Computed values

crystal, space group, system, method, result, experiment
C15 ZrMo2, Fd-3m, "V substituting for Mo, 1 in 16", DFT-PBEsol, lattice constant a 7.517 Å; mean distance from the doped site to its 6 nearest neighbours 2.633 Å; change in volume per atom -0.651 %, -
1T-PtSe2, P-3m1, -, r2SCAN+D3(BJ), lattice constant a 3.733 Å; density 9.335 g/cm³; mean distance to the nearest neighbour 2.514 Å; mean spacing of the layers 5.204 Å, "a = 3.724, c = 5.062 Å (trigonal, C6), density 9.53 g/cm³"